1. gas-phase ion-pair formation e⁻ + SnMe2(OMe) → SnMe2⁺ + OCH3⁻ + e⁻: ωB97M-V//ωB97X-D3(BJ) (remark: not checked against measurements) thermochemical threshold energy at 0 K 8.39 eV